Calculations on double perovskite Y2NiRuO6 with r²SCAN+U shifted to the HSE06 gap yield a calculated onset above band gap of 0.11 eV, an onset of direct absorption at 10 per μm of 2.06 eV, a direct absorption at 589 nm of 14 per μm and an efficiency of an ideal solar cell 0.5 μm thick by direct absorption of 16.4 %. With r²SCAN, we obtain for terbium disulfide in P4/nmm a colour CIELAB (L*) of 71, a colour CIELAB (a*) of 9, a colour CIELAB (b*) of 44 and a colour CIELAB (C*) of 45. With r²SCAN, we obtain for Gd2ZrO5 in Cmcm a shear modulus of 43.9 GPa, a Young's modulus of 120 GPa, a Poisson ratio of 0.36, a density of 6.23 g/cm³, a hydrostatic bulk modulus of 144 GPa and a universal anisotropy index of 3.0. Calculations on La2ZnGa7 in P-4m2 with r²SCAN yield a mean Bader charge (La) of 1.47 e, a mean Bader charge (Zn) of -0.22 e and a mean Bader charge (Ga) of -0.39 e. With r²SCAN+rVV10 shifted to the HSE06 gap, we obtain for K2CeScSe4 in P2/m a calculated onset above band gap of 0.18 eV, an onset of direct absorption at 10 per μm of 4.74 eV, a direct absorption at 589 nm of 0.00 per μm and an efficiency of an ideal solar cell 0.5 μm thick by direct absorption of 7.4 %. With HSE, we obtain for Cs2Cu2ZrS4 in C222 a calculated least direct gap of 3.26 eV and a calculated band gap with spin-orbit coupling of 3.00 eV. Calculations on InNbF6 in R-3m with r²SCAN yield a mean Bader basin volume (In) of 28.2 Å³, a mean Bader basin volume (Nb) of 8.5 Å³ and a mean Bader basin volume (F) of 16.3 Å³. With r²SCAN, we obtain for LaMnRuGe2 in I-4m2 a nearest neighbours (Mn–Ge) of 2.49 Å, a nearest neighbours (Ru–Ge) of 2.49 Å and a nearest neighbours (La–Ge) of 3.23 Å. With HSE, we obtain for SrCaTc2O8 in I-4 a calculated band gap of 1.62 eV. Calculations on ScNi7 in Fm-3m with r²SCAN yield a states at the Fermi level of 1.14 per eV per atom. Calculations on Co3Pt13 in Amm2 with r²SCAN yield a states at the Fermi level per eV per atom of its element (Co 3d) of 0.98 and a states at the Fermi level per eV per atom of its element (Pt 5d) of 0.87. Calculations on tetragonal LaVO4 in I41/amd with r²SCAN yield an electron density of states mass of 1.3 m_e, an effective density of conduction states at 300 K of 3.6e+19 per cm³, a distance to the next conduction band of 0.63 eV, a hole mass of 2.4 m_e, a hole density of states mass of 9.0 m_e and an effective density of valence states at 300 K of 6.8e+20 per cm³.